Computed values

- CCHCHCCCH2CH2CO adsorbed on Ir(211): r²SCAN+rVV10//rev-vdW-DF2 (remark: the same calculation in rev-vdW-DF2 missed its lab check) formation energy w.r.t. CH4(g) + H2O(g) + H2(g) 7.39 eV
- one F atom replacing one O atom in a-InGaZnO4 cooled at a rate of 3 K ps⁻¹, O site, originally CN = 3 with r(O–In) = 2.06, 2.09, 2.10 Å, E_C − E_F = 0, w.r.t. ½F2 and ½O2: HSE06 (relaxed in HSE06) (remark: a learned potential made the glass; not checked against measurements; one site in one model) E_form, charge state +1 -0.84 eV, E_form, charge state -1 -0.31 eV
- NH2NH adsorbed on Ru(0001) precovered with 1.3 (Cp) per nm², 1.59 nm² cell: r²SCAN+rVV10//rev-vdW-DF2 (remark: the same calculation in rev-vdW-DF2 missed its lab check on clean surfaces) formation energy ΔE_f with respect to gaseous NH3 and H2 0.31 eV
- oxygen interstitial (O_i) in a-In-Ga-Zn-O with In:Ga:Zn = 1:1:2, at a site where it rests at charge 0 as a peroxide ion, with O bonded to Ga at 2.14 Å, Zn at 2.16 Å, In at 2.22 Å, and O bonded to Ga at 1.91 Å, Zn at 2.10 Å, Zn at 2.11 Å, Fermi level at the conduction band minimum, against ½O2: HISS (remark: a learned potential made the glass; not checked against measurements, and a related check on crystals missed; a single hole may be bound too weakly; one site in one model) E_form, charge state -1 0.36 eV
- SiH2OC(CH3)(CHC(CH3)(O)) on the Co/Si termination of CoSi2(110): optB88-vdW//rev-vdW-DF2 (remark: the same calculation in rev-vdW-DF2 missed its lab check) formation energy referenced to gas-phase CH4, H2O, SiH4 and H2 2.57 eV
- cyclo[CH2CH2CHCHCH] adsorbed on Mo/N-terminated β-Mo2N(001): rev-vdW-DF2 (remark: this method missed its lab check) formation energy ΔE_f with respect to gaseous CH4 and H2 3.15 eV
- cyclo[C(CHC)CCCHCH] adsorbed on Al-terminated RuAl(100): RPBE//rev-vdW-DF2 (remark: the same calculation in rev-vdW-DF2 missed its lab check) formation energy ΔE_f with respect to gaseous CH4 and H2 11.28 eV
- adsorbed SiOC(CH3)(CHC(CH3)(O)) on IrSi(011) (Si termination, lattice parameters b < a < c): optB88-vdW//rev-vdW-DF2 (remark: the same calculation in rev-vdW-DF2 missed its lab check) formation energy referenced to gas-phase CH4, H2O, SiH4 and H2 2.46 eV
- interstitial F in amorphous In-Ga oxide (In:Ga = 2:1), at a site where it rests at charge -1 as a fluoride ion, with F bonded to Ga at 2.07 Å, In at 2.24 Å, In at 2.29 Å, Fermi level at the conduction band minimum, against ½F2: r2SCAN meta-GGA (remark: a learned potential made the glass; not checked against measurements; one site in one model) E_form, charge state -1 -2.22 eV
- an N vacancy near the interface of Al2O3 on GaN(0001), 1.5 Å into the GaN from interface 1, the Ga face, (0001), of GaN against Al2O3, at a site bonded to 4 Ga, Fermi level at the VBM of GaN, against N2 molecules: HSE06 hybrid DFT (remark: one site in one model; the defect moves or rebonds away from this site; includes a wider rearrangement of the stack; not checked against measurements) E_form(q = +2) -0.82 eV, E_form(q = +1) 0.11 eV
- one added water molecule (whole or as two hydroxyls) in amorphous In-Ga oxide (In:Ga = 1:1), at a site beside a void where it rests at charge 0 as two hydroxyls, with O bonded to Ga at 1.86 Å, In at 2.05 Å, and O bonded to In at 2.12 Å, In at 2.17 Å, Fermi level at the conduction band minimum, against water vapour: r2SCAN meta-GGA (remark: a learned potential made the glass; not checked against measurements, and a related check on crystals missed; without dispersion; one site in one model; includes a lasting rearrangement of the glass) E_form, charge state 0 -1.44 eV
- RhCl2 on Si-precovered Rh(111) (15.9 Si/nm²), slab cell with a surface area of 1.01 nm²: r²SCAN+rVV10//rev-vdW-DF2 (remark: the same calculation in rev-vdW-DF2 missed its lab check on clean surfaces; a bond is so stretched that an adsorbate may be little more than its pieces; the slab's lower magnetic state isn't used) formation energy with Rh(s), HCl(g) and H2(g) as reference states -2.40 eV, ΔΔE_ads vs. clean surface (positive = weaker binding) -0.81 eV
- CCHCHCC adsorbed on Al/Sc-terminated Al3Sc(111): optB88-vdW//rev-vdW-DF2 (remark: the same calculation in rev-vdW-DF2 missed its lab check) formation energy ΔE_f with respect to gaseous CH4 and H2 6.69 eV
- near-interfacial H_i defect in an a-HfO2/a-SiO2 stack, within amorphous SiO2, 0.4 Å off interface 2, attached to 1 O in charge state q = +1, to 1 Si in charge state q = -1, electron chemical potential at the VBM of a-HfO2, H2 molecules as reference: r2SCAN meta-GGA (remark: one site in one model; the H stays a proton, with its electrons on the stack's own atoms; not checked against measurements) E_form(q = 0) 1.76 eV
- Al(CH3CH(CH2)CH3)3Cl* on Al-terminated Al3Ti(110): optB88-vdW//rev-vdW-DF2 (remark: the same calculation in rev-vdW-DF2 missed its lab check) formation energy relative to Al(s), CH4(g), HCl(g) and H2(g) 4.67 eV
- amorphous indium zinc oxide (In:Zn = 5:1 in atomic ratio) with interstitial oxygen, site average, E_F at the conduction-band edge, referenced to ½O2: r2SCAN meta-GGA (remark: a learned potential made the glass; not checked against measurements, and a related check on crystals missed) E_form, charge state 0 0.53 eV, E_form, charge state -2 -0.12 eV
- CH2CN adsorbed on Ni/Si-terminated NiSi(111) precovered with 13.0 Si per nm², 1.16 nm² cell: RPBE//rev-vdW-DF2 (remark: the same calculation in rev-vdW-DF2 missed its lab check on clean surfaces) formation energy w.r.t. CH4(g) + NH3(g) + H2(g) 3.18 eV, ΔΔE_ads vs. clean surface (positive = weaker binding) 0.06 eV
- Cl on O's site in amorphous Ga2O3, at an O site originally bonded to Ga at 1.79 Å, Ga at 1.86 Å, Ga at 1.98 Å, Fermi level at the conduction band minimum, against ½Cl2 and ½O2: DD-PBE0 (remark: a learned potential made the glass; not checked against measurements; one site in one model) E_form, charge state +1 4.09 eV
- near-interface V_O, SiO2 on the polar faces of GaN, interface 2, GaN (000-1) (N face)/amorphous SiO2, d = 1.4 Å into the SiO2, site bonded to 2 Si atoms, Fermi level at the VBM of GaN, against O2 molecules: HSE06 hybrid DFT (remark: one site in one model; not checked against measurements) E_form(q = +1) 3.55 eV, E_form(q = 0) 4.83 eV
- an O vacancy near the interface of amorphous Al2O3 on amorphous InGaZnO4, 0.6 Å into the amorphous Al2O3 from interface 1, at a site bonded to 3 Al, Fermi level at the VBM of amorphous InGaZnO4, against O2 molecules: HISS (remark: one site in one model; not checked against measurements) E_form(q = 0) 7.04 eV
- chlorine interstitial (Cl_i) in a-In-Ga-Zn-O with In:Ga:Zn = 3:2:1, site average, E_F at the conduction-band edge, referenced to ½Cl2: HSE06 hybrid DFT (remark: a learned potential made the glass; not checked against measurements) E_form, charge state -1 -0.34 eV
- CH2 adsorbed on W(110): RPBE//rev-vdW-DF2 (remark: the same calculation in rev-vdW-DF2 missed its lab check) formation energy ΔE_f with respect to gaseous CH4 and H2 0.52 eV
- oxygen vacancy in amorphous In–Ga–Zn–O (In:Ga:Zn = 2:1:1), site average, E_F at the conduction-band edge, referenced to ½O2: r2SCAN meta-GGA (remark: a learned potential made the glass; not checked against measurements) E_form, charge state +2 2.75 eV
- MoI on the Si-terminated (110) surface of Mo3Si: rev-vdW-DF2 (remark: this method missed its lab check) formation energy with Mo(s), HI(g) and H2(g) as reference states -0.97 eV
- CHCCHC adsorbed on Al-terminated θ-CuAl2(001): r²SCAN+rVV10//rev-vdW-DF2 (remark: the same calculation in rev-vdW-DF2 missed its lab check; the surface itself rearranges) formation energy ΔE_f with respect to gaseous CH4 and H2 6.53 eV
- CCC on Co/Si-terminated CoSi(100): rev-vdW-DF2 (remark: this method missed its lab check) formation energy ΔE_f with respect to gaseous CH4 and H2 5.83 eV
- CH2OH adsorbate on the silicon-terminated (112) face of tetragonal-phase MoSi2: rev-vdW-DF2 (remark: this method missed its lab check) formation energy w.r.t. CH4(g) + H2O(g) + H2(g) 0.64 eV
- Al(CH3)3F on the Al-terminated (110) surface of Al3Ta: RPBE//rev-vdW-DF2 (remark: the same calculation in rev-vdW-DF2 missed its lab check) formation energy relative to Al(s), CH4(g), HF(g) and H2(g) 0.21 eV
- molecular H2 trapped interstitially in an amorphous In/Ga/Zn oxide, In:Ga:Zn = 4:1:1, void-adjacent sites (mean), Fermi energy at the CB minimum, w.r.t. H2 gas: DD-PBE0 (remark: a learned potential made the glass; not checked against measurements) formation energy E_f of the intact H2 molecule with charge 0 0.25 eV
- C on Si's site near the interface of nitrided SiO2 on the polar faces of 4H-SiC, 5.8 Å into the 4H-SiC from interface 1, the Si face, (0001), of 4H-SiC against nitrided SiO2, at a site bonded to 4 C, Fermi level at the VBM of 4H-SiC, against graphite and Si: HISS (remark: one site in one model; not checked against measurements) E_form(q = +2) 4.04 eV, E_form(q = +1) 3.69 eV, E_form(q = 0) 3.91 eV, E_form(q = -1) 7.69 eV, E_form(q = -2) 11.52 eV
- substitutional N on the O site in amorphous In-Ga-O (In:Ga = 1:5), O site, originally CN = 3 with r(O–Ga) = 1.87, 1.91, 1.92 Å, E_C − E_F = 0, w.r.t. ½N2 and ½O2: HISS (remark: a learned potential made the glass; not checked against measurements, and a related check on crystals missed; a single hole may be bound too weakly; one site in one model) E_form, charge state 0 4.29 eV
- fluorine interstitial (F_i) in a-In-Ga-Zn-O with In:Ga:Zn = 3:1:2, site of a threefold-coordinated fluoride anion at charge -1, F bound to Ga at 2.22 Å and In at 2.28 and 2.44 Å, E_F at the bottom of the conduction band, with respect to ½F2: DD-PBE0 (remark: a learned potential made the glass; not checked against measurements; one site in one model; includes a lasting rearrangement of the glass) E_form, charge state -1 -3.60 eV